First-principles data

At the HSE06 level, extra O atom at an interstitial site near the amorphous Al₂O₃/amorphous InGa₃Zn₂O₈ interface (distance to interface 2 = 2.9 Å, in a-Al₂O₃, CN(O) = 2 at q = +2, CN(Al) = 3 at q = -2) (remark: one site in one model; shallow levels aren't counted) shows a stable charge with the Fermi level at the VBM of amorphous InGa3Zn2O8 of 2 e and a stable charge with the Fermi level at the CBM of amorphous InGa3Zn2O8 of -2 e.
According to HISS, W on Ga's site near the interface of amorphous HfO2 on amorphous InGa3Zn2O8 (4.0 Å into the amorphous InGa3Zn2O8 from interface 1) (remark: one site in one model; shallow levels aren't counted; includes a wider rearrangement of the stack) has a stable charge with the Fermi level at the VBM of amorphous InGa3Zn2O8 of 3 e and a stable charge with the Fermi level at the CBM of amorphous InGa3Zn2O8 of 2 e.